PtAu3B4 (space group #21) | PBEsol | E_f: 0.4 eV/atom
NaAgPbSe2 (space group #13) | BEEF-vdW | E_f: -0.6 eV/atom
FeCoPt (space group #187) | SCAN+rVV10 (remark: doubtful: it includes the strain energy of another functional's geometry) | E_f: -0.3 eV/atom
Pb2Hg2SeS3 (space group P3m1) | PBEsol | E_f: -0.3 eV/atom
PtOF2 (space group #29) | GAM (remark: doubtful: it includes the strain energy of another functional's geometry) | E_f: -0.8 eV/atom
Au4Zn (space group R-3m) | r2SCAN | E_f: -0.1 eV/atom
Ba4Ge2O (space group #11) | HSE06 | E_f: -1.1 eV/atom
LiSbS (space group P21/m) | HSE06 | E_f: -0.8 eV/atom
Ti2WCu4Al (space group #11) | r2SCAN | E_f: 0.0 eV/atom
Ni8Zn5HgGe2 (space group Cmmm) | r2SCAN | E_f: -0.1 eV/atom
ZrTi5BSb2 (space group #38) | PET-OMat-S (machine-learned potential) | E_f: -0.5 eV/atom
Ca6Cu2PdAu3 (space group Cmmm) | SCAN (remark: doubtful: it includes the strain energy of another functional's geometry) | E_f: -0.6 eV/atom
AlGaSe2 (space group #8) | PET-OMat-S+D3(BJ) (machine-learned potential) | E_f: -0.6 eV/atom
In2SnMoO8 (space group Cmmm) | SCAN+rVV10 (remark: doubtful: it includes the strain energy of another functional's geometry) | E_f: -1.9 eV/atom
Cu7GaSi2 (space group #139) | LDA (remark: doubtful: it includes the strain energy of another functional's geometry) | E_f: 0.0 eV/atom
BaFe2Si2 (space group #139) | PBEsol | E_f: -0.4 eV/atom
Ti3MoRh2 (space group #123) | vdW-DF3-opt1 (remark: doubtful: it includes the strain energy of another functional's geometry) | E_f: -0.6 eV/atom
Nb5Mo4Ru (space group #123) | PBEsol | E_f: -0.2 eV/atom
CrSeI (space group #11) | r2SCAN (remark: doubtful: it includes the strain energy of another functional's geometry) | E_f: -0.8 eV/atom
Mn2GeBr6 (space group #12), sheet, 1L nanosheet | rVV10 | E_f: -0.9 eV/atom
Ni2AsSe2 (space group P63/mmc) | r²SCAN+D3(BJ) | E_f: -0.4 eV/atom
CaO2 (space group C2/c) | MACE-MPA-0 (machine-learned potential) | E_f: -2.1 eV/atom; vs measured: CaO2 (CaC2 type, I4/mmm): formation enthalpy = -157.5 kcal/mol (298 K)
La2Pd6SnGe (space group #12) | r2SCAN | E_f: -0.7 eV/atom
Hf3Zn3N (space group #227) | vdW-DF-cx (remark: doubtful: it includes the strain energy of another functional's geometry) | E_f: -0.9 eV/atom
Mo2SSe2Te (space group #8), sheet, 1L nanosheet | r²SCAN+D3(BJ) | E_f: -0.6 eV/atom
Ru11Rh3 (space group #156) | PBEsol | E_f: 0.0 eV/atom
ScInAl (space group #187) | PET-OMat-S (machine-learned potential) | E_f: -0.3 eV/atom
PtAgCu2 (space group #166) | r2SCAN | E_f: 0.0 eV/atom
BaPdSi (space group P213) | MS-B86bl (remark: doubtful: it includes the strain energy of another functional's geometry) | E_f: -0.7 eV/atom
Cd3HgS4 (space group #221) | RPA@r²SCAN | E_f: -0.6 eV/atom
TaWMoSi6 (space group I4mm) | r²SCAN+SOC (remark: doubtful: it includes the strain energy of another functional's geometry) | E_f: -0.4 eV/atom
Y2Rh3Si (space group P63/mmc) | PET-OMat-S (machine-learned potential) | E_f: -0.9 eV/atom